Calculated properties

ordered Sb2Se1.5Te1.5 (P2/m, No. 10), two-dimensional structure, 1-layer
functional: DFT (LDA)
remark: doubtful
hole effective mass (harmonic mean over directions): 0.198 m0

B1 ScSb (001) surface, 8.8 Å slab
functional: DFT-PBEsol
electron work function: 4.07 eV

NiCu6 (C2/m, No. 12)
functional: PET-OMat-S (machine-learned potential)
enthalpy of formation: 0.00 eV/atom

Cd2MgZn3O6 (Cm)
functional: DFT-PBE
CBM effective mass: 0.13 m0

Sb, (0001)-oriented slab, approximately 15 Å thick, with Ge on the outermost Sb sites
functional: DFT-PBEsol
electron work function: 4.66 eV

InSe (010) surface (Pnnm, No. 58), 11.1 Å slab
functional: PET-OMAD-S+D3(BJ) (machine-learned potential)
γ_surf: 0.72 J/m²

diamond cubic Si (Fd-3m), (001) surface, 8.2 Å film, hydrogen-capped
functional: DFT-r2SCAN
electron affinity: 3.59 eV

GaAl2P3 (Cc, No. 9)
functional: HSE06@PBE
calculated E_gap: 2.36 eV